Calculated properties

Task: estimate the PBEsol on r2SCAN geometries result for the model's 10 Ru atoms bonded to nine Ru and one O in the electrode in a stack of amorphous Al2O3 sandwiched between two Ru(0001) electrodes (remark: atoms' shifts narrowly missed their lab check; one small model of the interface; the stack has a lower, rebuilt form).
Answer: mean ΔEB(Ru 3d) (initial state, relative to the electrode-interior mean) -0.09 eV, lowest Ru 3d binding energy shift without final-state screening, with zero at the mean line in the electrode interior -0.22 eV and highest Ru 3d binding energy shift without final-state screening, with zero at the mean line in the electrode interior 0.14 eV